Simulation summary

[HSE06+D3] K₂AlAsS (Pbam, orthorhombic): net moment = 0.00 μB per atom
[DFT-r2SCAN] Zn2AuAlSe4 (R-3m): net moment = 0.00 μB per atom
[r2SCAN+D4] LaSiC₆ (Pmmn, orthorhombic): net moment = 0.00 μB per atom
[r2SCAN+U] barium molybdenum oxide BaMoO₄ (Pnma, orthorhombic): net moment = 0.00 μB per atom
[DFT-r2SCAN] Ba₈AcZn₃Ta₆O₂₇ (P-31m, trigonal): net moment = 0.00 μB per atom
[DFT-r2SCAN] Nb-Ga compound NbGa₂ (I4₁/amd, tetragonal): net moment = 0.00 μB per atom
[DFT-r2SCAN] scandium titanium nitride ScTiN₂ (P6₃/mmc, hexagonal): net moment = 0.00 μB per atom
[DFT-r2SCAN] indium aluminum oxide In₃AlO₆ (Pna2₁, orthorhombic): net moment = 0.00 μB per atom
[r2SCAN+U] Rb₂CoSi₃O₉ (P-1, triclinic) (remark: the magnetic order is undecided): net moment = 0.07 μB per atom
[r2SCAN+rVV10] K₃Mo₄Tc₂Sb₃Se₃ (Amm2, orthorhombic): net moment = 0.00 μB per atom
[DFT-r2SCAN] NaAg3O4 (P21/c): net moment = 0.00 μB per atom
[DFT-r2SCAN] double perovskite Ba₂ZnMoO₆: net moment = 0.00 μB per atom
[DFT-r2SCAN] Sr₂Mg₂As₂Se (R-3m, rhombohedral): net moment = 0.00 μB per atom
[DFT-r2SCAN] W6Re2AuC7 (P-6m2): net moment = 0.00 μB per atom
[DFT-r2SCAN] SbAsO₄ (P2₁/m, monoclinic): net moment = 0.00 μB per atom
[r2SCAN+U] rhombohedral LaNiO₃: net moment = 0.20 μB per atom
[DFT-r2SCAN] lithium protactinium oxide Li₃PaO₄ (Pm-3n, cubic): net moment = 0.00 μB per atom
[DFT-r2SCAN] MnRh2B (Pnma): net moment = 0.00 μB per atom
[DFT-r2SCAN] magnesium cobalt nickel phosphide Mg₂Co₃Ni₉P₇ (P-6, hexagonal): net moment = 0.00 μB per atom
[DFT-r2SCAN] zincospiroffite (Zn₂Te₃O₈): net moment = 0.00 μB per atom
[r2SCAN+U] lutetium cobalt vanadium oxide Lu₆CoV₅O₂₄ (I-4, tetragonal): net moment = 0.00 μB per atom
[r2SCAN+rVV10] LiMgBN₂ (I-4m2, tetragonal): net moment = 0.00 μB per atom
[DFT-r2SCAN] gallium rhodium oxide GaRhO₃ (P6₃/mmc, hexagonal): net moment = 0.00 μB per atom
[r2SCANh] Bi₄Ge₅OsO₁₈ (P1, triclinic): net moment = 0.00 μB per atom
[DFT-r2SCAN] Sm₂Zr₂O₅SeS (C2/m, monoclinic) (remark: 4f moments left out): net moment = 0.00 μB per atom
[DFT-r2SCAN] Ba₂TiPoO₆ (Fm-3m, cubic): net moment = 0.00 μB per atom
[DFT-r2SCAN] copper gallium germanide Cu₆GaGe (P-6m2, hexagonal): net moment = 0.00 μB per atom
[r2SCAN+rVV10] mercury thallium indium phosphide HgTlIn₂P₄ (I-42m, tetragonal): net moment = 0.00 μB per atom
[r2SCAN+rVV10] potassium mercury tin telluride K₂HgSnTe₄ (I-42m, tetragonal): net moment = 0.00 μB per atom
[DFT-r2SCAN] Ti4CuO2 (P63/mmc): net moment = 0.00 μB per atom
[r2SCAN+U+rVV10] Co₁₆MoO₄(TeO₆)₄(TeO₃)₃ (P1, triclinic): net moment = 0.39 μB per atom
[r2SCAN+rVV10] tantalum vanadium oxide TaVO₄ (P2₁2₁2, orthorhombic): net moment = 0.00 μB per atom